Q: What does GGA-PBEsol give for the (010) surface of Zr5In (Cmmm) (13.6 Å film)?
A: The surface energy per unit area is 1.82 J/m^2.

Task: estimate the r²SCAN result for a (001)-oriented surface of SnIrY (No. 62) (11.9 Å slab).
Answer: surface energy per unit area 1.45 J/m^2

Q: What does PBEsol+D3 give for a (010)-oriented surface of Hg₅SeTe₄ (No. 8) (6.8 Å slab) (remark: doubtful: it includes the strain energy of another functional's geometry)?
A: The surface energy per unit area is 0.38 J/m^2.

Task: estimate the GGA-PBEsol result for the (11-20) surface of Hf4C2AsTe (P-6m2) (3.4 Å film).
Answer: surface energy per unit area 1.62 J/m^2

Task: estimate the r²SCAN result for a (010)-oriented surface of Rh₅V (No. 65) (16.9 Å slab).
Answer: surface energy per unit area 2.33 J/m^2

Q: What does r²SCAN give for a (100)-oriented surface of melilite-type Pr₂Be₂GeO₇ (3.8 Å slab) (remark: not the ground state)?
A: The surface energy per unit area is 1.25 J/m^2.

Task: estimate the HSE result for the (110) surface of CoPS (Pmn21) (13.3 Å film) (remark: doubtful: it includes the strain energy of another functional's geometry).
Answer: surface energy per unit area 1.15 J/m^2

Q: What does vdW-DF-C09 give for a (100)-oriented surface of Ga₂In₃Mg₄ (No. 12) (9.2 Å slab) (remark: doubtful: it includes the strain energy of another functional's geometry)?
A: The surface energy per unit area is 0.80 J/m^2.

Q: What does HISS give for a (0001)-oriented surface of Cu₂NiMg₄ (No. 166) (21.0 Å slab) (remark: doubtful: it includes the strain energy of another functional's geometry)?
A: The surface energy per unit area is 0.81 J/m^2.

Q: What does MACE-MPA-0 (machine-learned potential) give for a (101̄1)-oriented surface of Sn₄CuCo₂ (No. 166) (10.5 Å slab)?
A: The surface energy per unit area is 0.88 J/m^2.

Q: What does MACE-MPA-0 (machine-learned potential) give for a (110)-oriented surface of AlInTi₂ (No. 123) (6.1 Å slab)?
A: The surface energy per unit area is 1.41 J/m^2.

Q: What does LDA give for a (100)-oriented surface of CuAg₃ (No. 129) (8.5 Å slab) (remark: doubtful: it includes the strain energy of another functional's geometry)?
A: The surface energy per unit area is 1.69 J/m^2.

Q: What does mBEEF give for a (112̄0)-oriented surface of SnInSb (No. 160) (6.3 Å slab) (remark: doubtful: it includes the strain energy of another functional's geometry)?
A: The surface energy per unit area is 0.29 J/m^2.

Q: What does r²SCAN give for a (001)-oriented surface of PdCoY₄ (No. 15) (7.6 Å slab)?
A: The surface energy per unit area is 1.01 J/m^2.

Q: What does HSE give for the (110) surface of RuPtNiAl3 (P4mm) (4.3 Å film) (remark: doubtful: it includes the strain energy of another functional's geometry)?
A: The surface energy per unit area is 1.97 J/m^2.

Q: What does GGA-PBEsol give for the (11-20) surface of DyCuSi (P63/mmc) (4.1 Å film)?
A: The surface energy per unit area is 1.60 J/m^2.

Task: estimate the WC result for a (101̄0)-oriented surface of NiGe (No. 191) (14.3 Å slab) (remark: doubtful: it includes the strain energy of another functional's geometry).
Answer: surface energy per unit area 1.63 J/m^2

Task: estimate the SevenNet-l3i5 (machine-learned potential) result for a (010)-oriented surface of AuSrP (No. 36) (11.5 Å slab).
Answer: surface energy per unit area 0.60 J/m^2

Q: What does WC give for the (11-20) surface of AgCl (R3m) (8.4 Å film) (remark: doubtful: it includes the strain energy of another functional's geometry)?
A: The surface energy per unit area is 0.09 J/m^2.

Q: What does r²SCAN give for the (100) surface of In3Ga2AsSb4 (Imm2) (6.7 Å film)?
A: The surface energy per unit area is 0.53 J/m^2.

Task: estimate the mBEEF result for the (110) surface of Cu2O3 (Fdd2) (14.9 Å film) (remark: doubtful: it includes the strain energy of another functional's geometry).
Answer: surface energy per unit area 1.29 J/m^2

Task: estimate the HSE03 result for a (001)-oriented surface of Al₆CoRh₂Ru₃ (No. 71) (6.3 Å slab) (remark: doubtful: it includes the strain energy of another functional's geometry).
Answer: surface energy per unit area 2.39 J/m^2

Task: estimate the GGA-PBEsol result for a (010)-oriented surface of Cu₅PdY₆ (No. 65) (21.8 Å slab).
Answer: surface energy per unit area 1.20 J/m^2

Q: What does r²SCAN+SOC give for the (010) surface of ZrTe2 (C2/m) (5.8 Å film) (remark: doubtful: it includes the strain energy of another functional's geometry)?
A: The surface energy per unit area is 0.87 J/m^2.

Task: estimate the rev-vdW-DF2 result for a (101̄0)-oriented surface of Al₆Cu₃Sr₂ (No. 189) (6.7 Å slab) (remark: doubtful: it includes the strain energy of another functional's geometry).
Answer: surface energy per unit area 1.03 J/m^2

Task: estimate the LDA result for the (100) surface of Sr2Cu2Zn (Immm) (4.2 Å film) (remark: doubtful: it includes the strain energy of another functional's geometry).
Answer: surface energy per unit area 0.74 J/m^2

Task: estimate the GGA-PBEsol result for a (112̄0)-oriented surface of V₃TiC₂P₂ (No. 156) (7.6 Å slab).
Answer: surface energy per unit area 2.85 J/m^2

Q: What does LDA give for the (311) surface of L12 MnPt3 (Pm-3m) (7.0 Å film) (remark: doubtful: it includes the strain energy of another functional's geometry)?
A: The surface energy per unit area is 2.85 J/m^2.

Task: estimate the PET-OMat-S (machine-learned potential) result for a (010)-oriented surface of Pb₅Se₃Te₂ (No. 71) (9.4 Å slab).
Answer: surface energy per unit area 0.18 J/m^2

Q: What does r²SCAN give for a (110)-oriented surface of Al₂InTi₃ (No. 123) (6.1 Å slab)?
A: The surface energy per unit area is 1.68 J/m^2.

Q: What does PET-OMat-S (machine-learned potential) give for a (100)-oriented surface of Au₂Sc₂Mg (No. 127) (11.5 Å slab)?
A: The surface energy per unit area is 1.33 J/m^2.

Task: estimate the LDA result for the (0001) surface of Pd2Se3 (R-3c) (5.5 Å film) (remark: doubtful: it includes the strain energy of another functional's geometry).
Answer: surface energy per unit area 0.73 J/m^2